First-principles data

compound, symmetry, system, functional, "share of the heat-carrying phonons' scattering that is by four-phonon collisions at 300 K by the Boltzmann equation in a learned potential, with one element's mass changed [%]", "free path beyond which half of the heat is carried at 300 K by the Boltzmann equation in a learned potential, with one element's mass changed [nm]", "lattice thermal conductivity along a at 300 K by the Boltzmann equation in a learned potential, with one element's mass changed [W/(m K)]", "lattice thermal conductivity along b at 300 K by the Boltzmann equation in a learned potential, with one element's mass changed [W/(m K)]", "lattice thermal conductivity along c at 300 K by the Boltzmann equation in a learned potential, with one element's mass changed [W/(m K)]"
Au6HgSi22P6, R-3, "temperature: 300, mass of: Au, mass: 28.0", "Boltzmann equation in PET-MAD, on a structure that the potential relaxed and DFT didn't, with Au's mass set to 28", 9.0, 105.6, 13.62, 13.62, 18.52